DFT results

| formula | case | functional | remark | result |
|---|---|---|---|---|
| gaseous MoCl3 | name: molybdenum trichloride | binary-encounter-Bethe (BEB) theory on Hartree-Fock orbitals with an ωB97M-V threshold | not checked against measurements; Hartree-Fock's electronic state may differ from DFT's | rate coefficient for ionization by electron impact (Maxwell–Boltzmann distribution, k_BT_e = 2 eV) 2.7e-16 m³/s; rate coefficient for ionization by electron impact (Maxwell–Boltzmann distribution, k_BT_e = 3 eV) 2.4e-15 m³/s; rate coefficient for ionization by electron impact (Maxwell–Boltzmann distribution, k_BT_e = 5 eV) 1.7e-14 m³/s; rate coefficient for ionization by electron impact (Maxwell–Boltzmann distribution, k_BT_e = 10 eV) 9.1e-14 m³/s |
| N₂ adsorbed on the Si-terminated HfSi(210) surface (b < c < a) | - | rev-vdW-DF2 | this method missed its lab check on binding energies | free energy of adsorption with harmonic vibrational contributions at 200 °C and 10 Pa 0.34 eV; free energy of adsorption with harmonic vibrational contributions at 300 °C and 10 Pa 0.55 eV; free energy of adsorption with harmonic vibrational contributions at 400 °C and 10 Pa 0.75 eV |
| clean GaN(10-10), strained by +3.0% in its plane | neutral In atom on Ga's site, 1.40 nm² cell | rev-vdW-DF2//r²SCAN+rVV10 | r2SCAN+rVV10 missed its lab check | energy change on moving the atom from the sixth layer to the top layer -0.19 eV; E_seg(6→2), negative = favourable 0.01 eV; ΔE_seg from layer 6 to layer 3, negative when the atom prefers layer 3 -0.14 eV; E_seg(6→4), negative = favourable -0.01 eV |
| Cl on O's site in amorphous In-Zn oxide (In:Zn = 1:1) | at an O site originally bonded to In at 2.10 Å, In at 2.14 Å, In at 2.17 Å, In at 2.18 Å | DFT-HSE06 | a learned potential made the glass; not checked against measurements; one site in one model; includes a lasting rearrangement of the glass | (+1/-1) transition level below the conduction band -1.30 eV |
| reaction Si(CH3)(N(C(CH3)(NCH(CH3)2))(CH(CH3)2))* → iPr-amd* + SiCH3* on Cu(111) | iPr-amd: N,N'-diisopropylacetamidinate | rev-vdW-DF2 | - | stretched Si-N bond length in the TS geometry (bond breaking) 2.67 Å; abs(ν_imag) at the TS, rigid slab 107 cm^-1; net adsorbate charge at the transition state from Bader analysis -0.05 e; E_ZPE(TS) − E_ZPE(IS) -0.03 eV |
| wurtzite-type GaN with calcium substituted on 16.7% and silicon on 16.7% of the cation sites | stress-free, one quasi-random Ga32Ca8Si8N48 cell, single domain | DFT-r2SCAN | the same calculation in r2SCAN+rVV10 missed its lab check | d31 -1.9 pm/V; d15 -3.7 pm/V |
| tetragonal P42/nmc ZrO₂ co-doped with Nb on 3.12% of cation sites and N on 1.56% of anion sites | stress-free, one quasi-random Zr31NbO63N cell | r²SCAN+rVV10 | - | effective coordination number of N 2.5; mean bond distance of N to its bonded neighbours 2.017 Å |
| wurtzite GaN with Mg on 4.17% of the cation sites and Si on 4.17% of the cation sites | stress-free, one quasi-random Ga44Mg2Si2N48 cell, single domain | DFT-r2SCAN | not checked against measurements | elastic stiffness constant C11 357 GPa; elastic stiffness constant C12 131 GPa; elastic stiffness constant C13 95 GPa; elastic stiffness constant C33 392 GPa; elastic stiffness constant C44 97 GPa |